{"compound": "Zr2TiC3", "space_group": "I4/mmm", "system": "neutral Ti vacancy, 30-atom cell, from the pure elements", "method": "MACE-MPA-0 (machine-learned potential)", "ΔE_f [eV]": 7.1}
{"compound": "FeRh4ZnIn2", "space_group": "No. 123", "system": "neutral point defect V(In) (site 1 of 2), 32-atom cell, μ_i = μ_i(pure element)", "method": "SevenNet-l3i5 (machine-learned potential)", "ΔE_f [eV]": 2.4}